First-principles data

monoclinic HfO2(001) on amorphous SiO2, Hf atom (bonded to 6 O at 2.03 to 2.25 Å and 1 H at 2.04 Å; bonded to the added H; 1.0 Å into the monoclinic HfO2 from the interface) at an O vacancy with added 2 H (charge 0; 0.3 Å into the amorphous SiO2 from the interface) in a stack by PBEsol ΔSCF on HSE06 geometries (remark: atoms' shifts narrowly missed their lab check; one small model of the interface; atoms move off their sites; the frozen core made Hf's shifts 21% too large in test molecules) → XPS binding-energy shift of Hf 4f from the same atom's defect-free value -0.33 eV, initial-state component of the Hf 4f CLS vs. the same atom in the defect-free cell -0.27 eV, final-state contribution to the Hf 4f core-level shift relative to the same atom without the defect -0.06 eV
monoclinic HfO2 (No. 14), boron in an interstitial position (B_i), charge +3, atom: Hf with 7 O at 2.02 to 2.28 Å and 1 B at 2.36 Å, 2.4 Å from the defect by r²SCAN ΔSCF (remark: such values missed their lab check, which had only other elements; the frozen core may make Hf's shifts 10 to 20% too large) → Hf 4f core-level shift (CLS) referenced to the ideal bulk crystal 0.97 eV, initial-state component of the hafnium 4f XPS chemical shift, referenced to the defect-free host 0.97 eV, core-hole screening component of the hafnium 4f XPS chemical shift vs. the defect-free crystal 0.00 eV
InGaZnO4 (No. 10), hafnium–oxygen defect pair (Hf_In–O_i), Ga and Zn ordered in rows, charge +1, on the In site with 6 O at 2.17 to 2.23 Å and the O site with 1 Ga at 1.94 Å and 3 In at 2.21 to 2.23 Å, atom: Hf with 7 O at 2.07 to 2.35 Å, part of the defect by r²SCAN ΔSCF (remark: such values missed their lab check, which had only other elements; the frozen core may make Hf's shifts 10 to 20% too large) → Hf 4f XPS chemical shift vs. Hf on the Ga site (q = +1) 0.23 eV, initial-state contribution to the Hf 4f core-level shift relative to substitutional Hf on the Ga site in charge state +1 0.32 eV, final-state screening term in ΔEB(Hf 4f) relative to Hf_Ga(q = +1) -0.09 eV
orthorhombic Hf0.5Zr0.5O2(100) on amorphous SiO2, Hf atom (bonded to 6 O at 1.93 to 2.31 Å; 2.0 Å from the defect's centre; 1.4 Å into the orthorhombic Hf0.5Zr0.5O2 from the interface) at an O vacancy (charge 0; 1.8 Å into the orthorhombic Hf0.5Zr0.5O2 from the interface) in a stack by PBEsol ΔSCF on HSE06 geometries (remark: atoms' shifts narrowly missed their lab check; one small model of the interface; the alloy is an ordered stand-in; the frozen core made Hf's shifts 21% too large in test molecules) → XPS binding-energy shift of Hf 4f from the same atom's defect-free value -0.50 eV, initial-state component of the Hf 4f CLS vs. the same atom in the defect-free cell -0.05 eV, final-state contribution to the Hf 4f core-level shift relative to the same atom without the defect -0.45 eV
monoclinic HfO2(010) between TiN(001) electrodes, Hf atom (bonded to 5 O at 2.00 to 2.13 Å and 2 N at 2.19 to 2.62 Å; bonded to the added N; 2.7 Å into the monoclinic HfO2(010) from the electrode's outer plane) at interstitial N (2.1 Å into the monoclinic HfO2(010) from the electrode's outer plane) in a stack by LAK ΔSCF on r²SCAN geometries (remark: atoms' shifts narrowly missed their lab check; one small model of the interface; the stack has a lower, rebuilt form; includes a wider rearrangement of the stack; atoms move off their sites; without the defect, a final state screened by an electron from the metal, up to 1 eV under the poorly screened one; a final state screened by an electron from the metal, up to 1 eV under the poorly screened one; the frozen core made Hf's shifts 21% too large in test molecules) → XPS binding-energy shift of Hf 4f from the same atom's defect-free value 0.15 eV
amorphous HfO2 on amorphous In3GaZn2O8, Hf atom (bonded to 8 O at 2.01 to 2.80 Å; 2.2 Å into the amorphous HfO2 from the interface) in a stack by r²SCAN ΔSCF on HSE06 geometries (remark: atoms' shifts narrowly missed their lab check; one small model of the interface; the frozen core made Hf's shifts 21% too large in test molecules) → hafnium 4f binding energy minus its average over the interior of the amorphous HfO2 layer -0.42 eV
a-HfO2/a-Al2O3 stack, Hf atom (bonded to 7 O at 2.06 to 2.27 Å; 5.8 Å into the amorphous HfO2 from the interface) in a stack by r²SCAN ΔSCF on HSE06 geometries (remark: atoms' shifts narrowly missed their lab check; one small model of the interface; the frozen core made Hf's shifts 21% too large in test molecules) → hafnium 4f binding energy minus its average over the interior of the amorphous HfO2 layer 0.12 eV
ordered Hf0.5Zr0.5O2 (No. 7), fluorine–vacancy defect pair (F_O–V_O), polar orthorhombic phase, Hf and Zr in alternate (001) planes, charge +1, on the O site with 2 Hf at 2.12 to 2.24 Å and 2 Zr at 2.15 to 2.26 Å and the O site with 2 Hf at 2.04 to 2.13 Å and 1 Zr at 2.17 Å, atom: Hf with 5 O at 2.09 to 2.15 Å and 1 F at 2.15 Å, 2.0 Å from the defect by PBEsol ΔSCF on r²SCAN geometries (remark: such values missed their lab check, which had only other elements; the frozen core may make Hf's shifts 10 to 20% too large) → Hf 4f core-level shift (CLS) referenced to the ideal bulk crystal 0.00 eV
a-HfO2/1L-MoS2 heterostructure, Hf atom (bonded to 5 O at 1.99 to 2.13 Å; 2.1 Å into the amorphous HfO2 from the interface) in a stack by PBEsol ΔSCF on HSE06+D3(BJ) geometries (remark: atoms' shifts narrowly missed their lab check; one small model of the interface; the frozen core made Hf's shifts 21% too large in test molecules) → hafnium 4f binding energy minus its average over the interior of the amorphous HfO2 layer -0.34 eV, initial-state contribution to the Hf 4f core-level shift relative to the mean line inside the amorphous HfO2 -0.37 eV, final-state screening component of the Hf 4f XPS shift from the mean line in the bulk-like region of the amorphous HfO2 0.03 eV